Simulation summary

compound	space group	system	method	remark	result
one Si atom on free-standing graphene with a 21.8° tilt boundary of pentagons and heptagons	-	where it lands	r2SCAN+rVV10	-	highest harmonic wavenumber of the guest with the sheet frozen 380 1/cm; 2nd highest guest harmonic frequency in the rigid-sheet approximation 168 1/cm; harmonic frequency of the adsorbate's 3rd highest mode (substrate held fixed) 152 1/cm
amorphous GaZnO_x (Ga/Zn = 1/1)	-	O atom (bonded to 2 Ga and 1 Zn; 3.16 Å from the defect) at interstitial H (charge -1; as a hydroxyl; nearest metals Zn at 2.4 Å, Zn at 2.5 Å, Ga at 2.6 Å, Zn at 2.7 Å and Ga at 2.9 Å)	r2SCAN meta-GGA	not checked against measurements; a learned potential made the glass; metals trap two of the electrons; without the cell's charged background, about 0.2 eV higher per unit of positive charge; with the core hole its sign may differ	initial-state contribution to the O 1s binding energy shift from the average over O atoms in the defect-free film 0.07 eV; initial-state ΔBE(O 1s) vs. the same atom without the defect -0.13 eV
bixbyite In2O3	-	fluorine interstitial defect neighboring molybdenum at the indium position, charge 0, spin 1, on the In site with 6 O at a mean 2.19 Å, about C1 symmetry, nucleus: Mo with 6 O at 1.96 to 2.17 Å and 1 F at 2.07 Å, part of the defect and with the most spin	DD-PBE0 on HSE06 geometries	not checked against measurements	⁹⁵Mo nuclear quadrupole coupling constant -5.78 MHz
chlorinated monoclinic HfO2(-111), with 9.2 Cl per nm²	-	ligand transfer Cl* + Zn(CH3)2 → CH3* + ZnCl(CH3), which hands CH3 to a top Hf atom (originally bonded to 4 O and 3 Cl), 1.31 nm² cell	r2SCAN+rVV10	not checked against measurements; a far lower form of the product probably exists; includes the strain of a crowded layer	energy change from the separated reactants to the products as adsorbed, desorption not included 0.49 eV
β-Si3N4	P63/m, #176	silicon-on-nitrogen antisite neighboring a silicon-on-nitrogen antisite, charge -1, spin 1/2, on the N site with 3 Si at a mean 1.73 Å and the N site with 3 Si at a mean 1.73 Å, about C1 symmetry, nucleus: Si with 4 N at 1.70 to 1.77 Å, 2.99 Å from the atom with the most spin	PBEsol on HSE06 geometries	this charge is never the stable one; the isotropic part lacks core polarization	isotropic part of the ²⁹Si hyperfine tensor -54.3 MHz; ²⁹Si dipolar hyperfine coupling T (A∥ = a_iso + 2T) -2.72 MHz
F on O's site in amorphous In-Zn oxide (In:Zn = 1:2)	-	at an O site originally bonded to Zn at 2.02 Å, Zn at 2.04 Å, In at 2.09 Å, In at 2.16 Å	HSE06 (relaxed in HSE06)	a learned potential made the glass; not checked against measurements; one site in one model	Fermi level, counted upwards from the conduction band minimum, at which the ion takes two electrons and parts into a neutral O vacancy and a distant ion (charge +1) 0.69 eV
Cu(111) (clean surface)	-	N atom (in H3N2; bonded to H and N, and to 2 Cu of the surface) of the adsorbed product of the step N2H4 → NHNH2* + H* (N2H4 dissociates at a bond to H), coverage 1.14 per nm²	PBEsol ΔSCF on r2SCAN+rVV10 geometries	the product may have lower forms	BE(N 1s) relative to the Fermi edge with single-line experimental calibration 398.77 eV
NH2/H-terminated Si(100)-(2×1) (one of each per dimer, all NH2 on the same side of the dimer row)	-	band of the antisymmetric N-H stretch of NH2 bonded to Si (4 modes per cell) at the reacting site before the step N-H* + MoO2Cl2 → N-MoO2Cl* + HCl, 1.2 nm² cell	DFT (PBEsol)	not checked against measurements	integrated IR absorption intensity per cell, polarised along the surface normal 3.2 km/mol
W(110) (clean)	-	band of the antisymmetric deformation of CH3 bonded to Si and W (mixed with the umbrella of CH3 bonded to Si and W; the lower in wavenumber of 2 such; 2 modes per cell) at the reacting site after the step SiMe3(NMe2) → SiMe3* + NMe2*, 1.1 nm² cell	rev-vdW-DF2	not checked against measurements; the product may have lower forms	integrated IR absorption intensity per cell, polarised along the surface normal 0.2 km/mol
zircon-type HfSiO4	-	silicon-on-hafnium antisite neighboring aluminum at the silicon position, in its lowest form at each charge	r2SCAN meta-GGA	the supercell may bias an open shell's anisotropy; not checked against measurements	lowest of the three principal elastic dipole components, charge -2, Fermi level pinned to the VBM (positive = lattice dilation) 6.1 eV; intermediate principal component of the defect elastic dipole in charge state -2, Fermi energy at the valence-band maximum, positive for a defect that expands the host 12.7 eV; P_max(q = -2, EF = E_VBM), largest eigenvalue of the elastic dipole tensor (positive = expansion) 22.7 eV
alpha-quartz GeO2	-	fluorine at the oxygen position, net spin 0 μB at charge +1 and 1 μB at charge 0	HSE06 hybrid DFT	one charge is never the lowest (negative U); such values missed their lab check	Franck–Condon relaxation energy in charge state +1 after a vertical transition from charge state 0 2.43 eV
amorphous InGaO_x (In/Ga = 3/1)	-	O atom (bonded to 2 In and 2 Ga; 3.18 Å from the defect) at interstitial H (charge -1; as a hydroxyl; nearest metals Ga at 2.4 Å, In at 2.4 Å, In at 2.5 Å, In at 2.7 Å and In at 3.5 Å)	r2SCAN meta-GGA	not checked against measurements; a learned potential made the glass; metals trap two of the electrons, and in HSE06 such forms are almost never as stable as charge +1; includes a lasting rearrangement of the glass; without the cell's charged background, about 0.2 eV higher per unit of positive charge; with the core hole its sign may differ	initial-state contribution to the O 1s binding energy shift from the average over O atoms in the defect-free film 0.35 eV; initial-state ΔBE(O 1s) vs. the same atom without the defect -0.01 eV
amorphous InGaZnO4	-	O atom (bonded to 3 In and 1 Zn; to 2 In and 2 Zn without the defect; 2.92 Å from the defect) at an O vacancy with one H 4.2 Å away (charge -1; as H on metal; the missing O was bonded to 2 In, 1 Ga and 1 Zn; the metals nearest to the vacant site are In at 1.6 Å, In at 2.0 Å, Zn at 2.2 Å, Ga at 3.3 Å and Ga at 3.4 Å)	r2SCAN meta-GGA	such values missed their lab check; a learned potential made the glass; metals trap two of the electrons, and in HSE06 such forms are almost never as stable as charge +1	¹⁷O quadrupole coupling constant (C_Q) -2.37 MHz; electric-field-gradient (EFG) asymmetry η 0.57
reaction Ti(N(CH3)2)3(Cp)* → Ti(cyclo[CCHCHCHCH])(N(CH3)2)3* + H* on Si-terminated C54-TiSi2(111) precovered with 17.6 Ti per nm²	-	1.82 nm² cell	rev-vdW-DF2	this method missed its lab check on clean surfaces' barriers; the program warned about an electronic state; the clean surface was searched harder than the layer; it binds differently on the clean surface	coverage-induced shift of the transition-state energy from its clean-surface value, both relative to the gas phase -3.23 eV
monoclinic ZrO2	-	gallium at the zirconium position neighboring aluminum at the zirconium position, charge -1, spin 1/2, about C1 symmetry, nucleus: O with 1 Al at 1.94 Å and 1 Zr at 2.23 Å, with the most spin	DD-PBE0 on HSE06 geometries	this charge is never the stable one	¹⁷O hyperfine coupling (Axx + Ayy + Azz)/3 -43.0 MHz; ¹⁷O dipolar hyperfine coupling T (A∥ = a_iso + 2T) -120 MHz; oxygen-17 quadrupole coupling constant (QCC) -13.5 MHz; local spin population from Voronoi analysis 0.793 electrons
B diffusion along the [1-210] symmetric tilt boundary with a (10-12) boundary plane in hcp Ru	-	-	RPBE	the same calculation in r2SCAN missed its lab check	Em of interstitial B along [1-210] 0.81 eV; Em of interstitial B along [10-1-1] 2.34 eV
Ta(110) (clean surface)	-	C atom (in C2H4; bonded to H and C, and to 3 Ta of the surface) of reacted GaEt3 (split into C2H5Ga (on Ta), C2H5 (on Ta), C2H4 (on Ta) and H (on Ta)), coverage 0.81 per nm²	r2SCAN ΔSCF on r2SCAN+rVV10 geometries	not checked against measurements; other products may be lower	core-level C 1s binding-energy shift (relative to C bonded to 2 H, C and Ga in gaseous GaEt3, after adding the adsorbate-free surface's work function) -1.12 eV; initial-state part of the C 1s shift (relative to C bonded to 2 H, C and Ga in gaseous GaEt3, after adding the adsorbate-free surface's work function) 2.31 eV; final-state (screening) part of the C 1s shift (relative to C bonded to 2 H, C and Ga in gaseous GaEt3, after adding the adsorbate-free surface's work function) -3.43 eV
fluorinated hexagonal (wurtzite) ZnO(10-10) with a surface F density of 11.9 nm⁻²	-	Si atom (in H2ISi; bonded to 2 H and I, and to F of the surface) of reacted SiH2I2 (split into FH2ISi (with F from the slab, with no bond to the surface) and I (on Zn)), coverage 0.75 per nm²	r2SCAN ΔSCF on r2SCAN+rVV10 geometries	its lab check passed, but had no case like this; the surface is metastable, as it has a lower form; other products may be lower	Si 2p3/2 BE (vs. E_vac of the adsorbate-free surface, one-point calibration to experiment) 108.39 eV
reaction Mo((CH3)3CN)2(N(CH3)2)2* → Mo(CH3C(CH2)(CH3)N)((CH3)3CN)(N(CH3)2)2* + H* on Si-terminated Mo5Si3(110)	-	-	rev-vdW-DF2	this method missed its lab check; the barrier may be too low, as DFT didn't follow the whole path	energy barrier for the surface reaction from the adsorbed initial state 1.08 eV; apparent activation energy relative to the gas-phase reactant -1.20 eV
SnSSe (S-Sn-Se from the bottom) on SnSe2 bilayer as its top layer slides from the AbC AcB into the AbC BaC stacking	-	sites lettered from the bottom, anions in capitals, strained to a common lattice	DFT-LDA	not checked against measurements	max. interlayer shear stress τ_max leaving AbC BaC stacking order 656 MPa
α-cristobalite SiO2(101) with 4.9 single silanols per nm²	-	band of the O-H stretch of hydrogen-bonded OH bonded to Si (the higher in wavenumber of 2 such; one mode per cell) at the reacting site after the step O-H* + Hf(OiPr)4 → O-Hf(OiPr)3* + iPrOH, 1.6 nm² cell	r2SCAN+rVV10	such values missed their lab check in r2SCAN+rVV10; the product may have lower forms	ω_harm 3475 1/cm; harmonic band position after H → D exchange 2538 1/cm
amorphous phase of In-Ga-Zn-O with 2:1:2 cation stoichiometry	-	Zn atom (with a share of the trapped electrons; neighbours O at 1.89, 1.89 and 1.93 Å; nearest metal Zn at 2.85 Å; 2.54 Å from the defect) at an O vacancy (charge 0; the missing O was bonded to 1 In and 3 Zn; nearest metals Zn at 1.5 Å, In at 1.9 Å, Zn at 2.3 Å, Zn at 2.5 Å and Zn at 3.7 Å)	r2SCAN ΔSCF	not checked against measurements; a learned potential made the glass	Zn 2p core-level shift (CLS) from the mean Zn binding energy in the pristine film 0.51 eV
SiH2Cl2* → SiH2Cl* + Cl* on Br-precovered, Si-terminated tetragonal WSi2(112) (6.4 Br/nm²)	-	1.24 nm² cell	harmonic transition-state theory on rev-vdW-DF2	this method missed its lab check on clean surfaces' barriers; the surface itself rearranges; an adsorbed state may be short-lived; the layer has a lower arrangement that the search missed	lg(k_fwd/s⁻¹) at 200 °C -8.3; lg(k_fwd/s⁻¹) at 300 °C -4.9; lg(k_fwd/s⁻¹) at 400 °C -2.5
gallium arsenide (GaAs)	-	arsenic-site vacancy neighboring boron at the gallium position, net spin 0 μB at charge +3 and 1 μB at charge +2	HSE06 hybrid DFT	one charge is never the lowest (negative U); such barriers missed their lab check, and real ones can be far lower	classical hole capture barrier at charge +2 from the configuration coordinate diagram 0.01 eV